CH2CC adsorbed on Ru(0001) with an O precoverage of 3.9 nm⁻², slab cell with a surface area of 1.02 nm²
functional: rev-vdW-DF2
net atoms-in-molecules (AIM) charge of the adsorbate: -0.69 e
adsorbate-induced work function change: -0.12 eV
wavenumber of the stiffest harmonic adsorbate mode: 3057 cm⁻¹

CH3C(O)2CHC(CH)O adsorbed on Mo(110)
functional: rev-vdW-DF2
net atoms-in-molecules (AIM) charge of the adsorbate: -2.62 e
ΔΦ_ads at an area of 1.12 nm² per adsorbate: -0.45 eV
wavenumber of the stiffest harmonic adsorbate mode: 3044 cm⁻¹

adsorbed O atom on O-precovered Rh(211), precoverage 16.9 × 10¹⁴ cm⁻², slab cell with a surface area of 1.07 nm²
functional: rev-vdW-DF2
remark: the surface itself rearranges; an adsorbed state may be short-lived; the layer has a lower arrangement that the search missed; may include a further rebuilding of the surface; the layer is metastable
net atoms-in-molecules (AIM) charge of the adsorbate: -0.70 e
adsorbate-induced work function change: -0.10 eV
wavenumber of the stiffest harmonic adsorbate mode: 504 cm⁻¹

MeCHO adsorbed on amorphous SiO2 with 4.1 Si-CH3 per nm², molecular adsorbate, areal density 0.69 nm⁻²
functional: r2SCAN+rVV10
remark: one small patch, and a learned potential made the glass; at best metastable, as a reacted form is lower in r2SCAN+rVV10
net QTAIM charge of the adsorbate: 0.00 e
vacuum-level change caused by the adsorbate: 0.13 eV

Ir(CH2CHCH2)2(CH2CCH2)/Ir(211) adsorption system
functional: rev-vdW-DF2
net atoms-in-molecules (AIM) charge of the adsorbate: -0.40 e
ΔΦ_ads at an area of 1.82 nm² per adsorbate: -0.74 eV
wavenumber of the stiffest harmonic adsorbate mode: 3016 cm⁻¹

H2O adsorbate on non-crystalline Al2O3 with an areal density of 7.2 OH groups per nm², molecular adsorbate, areal density 0.90 nm⁻²
functional: r2SCAN+rVV10
remark: one small patch, and a learned potential made the glass; the surface is metastable, as it has a lower form
net QTAIM charge of the adsorbate: -0.05 e
vacuum-level change caused by the adsorbate: -0.51 eV